Formula & Symmetry & System & Theory & Remark & Result \\
\hline
cubic CoSi & P2$_{1}$3 & free-standing 1.75 nm thick (100) film, 32 atomic planes, top and bottom Co/Si-terminated and truncated 0.87 Å above the next Co/Si plane, ordered N adatoms on the top face at a coverage of 5.2 nm⁻², 300 K, in-plane transport along the less conducting <100> axis & DFT-r2SCAN & not checked against measurements; magnetic here, unlike the bulk, perhaps spuriously; functionals differ widely on its moments & G$_{ball}$/W 2.98 G₀/nm; conductance per unit cross-section in the ballistic limit 0.132 ×10¹⁵ S/m²; conductance per unit cross section relative to bulk in the ballistic limit 2.00; relative conductivity σ/σ$_{bulk}$ (constant-τ approximation, same τ for both) 1.74; majority-spin ballistic conductance fraction G$_{maj}$/(G$_{maj}$ + G$_{min}$) 44 %; ballistic conductance normalized to the clean-film value in the same crystallographic direction 0.915 \\
CuAl2 & I4/mcm & free-standing 1.1 nm thick (100) film, 11 atomic layers, both faces Al-terminated and cut 1.09 Å above the next Al layer, with 3.5 N atoms/nm² adsorbed in an ordered layer on the top face, 300 K, current along [001] & RPBE on rescaled r2SCAN geometries & not checked against measurements; partly reconstructed from the ideal cut & G$_{ball}$/W 9.32 G₀/nm; conductance per unit cross-section in the ballistic limit 0.644 ×10¹⁵ S/m²; conductance per unit cross section relative to bulk in the ballistic limit 0.570; relative conductivity σ/σ$_{bulk}$ (constant-τ approximation, same τ for both) 0.300; ballistic conductance normalized to the clean-film value in the same crystallographic direction 0.644 \\
tetragonal TaP & I4$_{1}$md & free-standing 0.57 nm thick (001) film, thickness: 4 atomic layers, termination: asymmetric (Ta on top), top-side adsorbate: ordered F at 9 atoms/nm², temperature: 300 K, transport axis: in-plane <100> with the lower conductance & PBEsol + non-self-consistent spin-orbit coupling on rescaled r2SCAN geometries & not checked against measurements & G$_{ball}$/W 2.65 G₀/nm; conductance per unit cross-section in the ballistic limit 0.362 ×10¹⁵ S/m²; conductance per unit cross section relative to bulk in the ballistic limit 10.1; relative conductivity σ/σ$_{bulk}$ (constant-τ approximation, same τ for both) 6.60 \\
cubic Au & Fm$\bar{3}$m & free-standing 0.71 nm thick (111) film, 3 atomic planes, ordered array of 6.8 N adatoms per nm² on the upper surface, at 300 K, current flow in the [1$\bar{2}$1] direction & DFT-r2SCAN & not checked against measurements; the adsorbed layer is unstable against desorbing as molecules & G$_{ball}$/W 5.32 G₀/nm; conductance per unit cross-section in the ballistic limit 0.576 ×10¹⁵ S/m²; conductance per unit cross section relative to bulk in the ballistic limit 0.666; relative conductivity σ/σ$_{bulk}$ (constant-τ approximation, same τ for both) 0.351; ballistic conductance normalized to the clean-film value in the same crystallographic direction 0.642 \\
hexagonal WC & P$\bar{6}$m2 & free-standing 0.71 nm thick (0001) film, conduction along [1$\bar{1}$00] at 300 K, ordered array of 6.8 chlorine adatoms per nm² on the upper face of 5 atomic layers ending in tungsten on both sides & RPBE on rescaled r2SCAN geometries & not checked against measurements; the adsorbed atoms are so close that they probably repel and overlap & ballistic conductance per unit width for a Fermi level shift of -0.2 eV 4.32 G₀/nm; ballistic conductance per unit width for a Fermi level shift of -0.1 eV 4.65 G₀/nm; ballistic conductance per unit width for a Fermi level shift of +0.1 eV 5.14 G₀/nm; ballistic conductance per unit width for a Fermi level shift of +0.2 eV 5.03 G₀/nm \\
cubic AuAl$_{2}$ & Fm$\bar{3}$m & free-standing 1.7 nm thick (100) film, 11 atomic planes, both outermost planes Al, [001] transport at 300 K & DFT-r2SCAN & not checked against measurements & G$_{ball}$/W 16.5 G₀/nm; conductance per unit cross-section in the ballistic limit 0.751 ×10¹⁵ S/m²; conductance per unit cross section relative to bulk in the ballistic limit 1.02; relative conductivity σ/σ$_{bulk}$ (constant-τ approximation, same τ for both) 0.812 \\
TaN & Fm-3m & free-standing 0.64 nm thick (111) film, 5 atomic layers, both faces Ta-terminated, 300 K, current along [10-1] & PBEsol + non-self-consistent spin-orbit coupling on rescaled r2SCAN geometries & not checked against measurements & G$_{ball}$/W 5.69 G₀/nm; conductance per unit cross-section in the ballistic limit 0.699 ×10¹⁵ S/m²; conductance per unit cross section relative to bulk in the ballistic limit 0.443; relative conductivity σ/σ$_{bulk}$ (constant-τ approximation, same τ for both) 0.188 \\
hexagonal Re & P6$_{3}$/mmc & free-standing 0.67 nm thick (0001) film, 3-layer slab at 300 K, current in the [1$\bar{1}$00] direction & RPBE on rescaled r2SCAN geometries & not checked against measurements & G$_{ball}$/W 15.7 G₀/nm; conductance per unit cross-section in the ballistic limit 1.80 ×10¹⁵ S/m²; conductance per unit cross section relative to bulk in the ballistic limit 1.63; relative conductivity σ/σ$_{bulk}$ (constant-τ approximation, same τ for both) 1.63 \\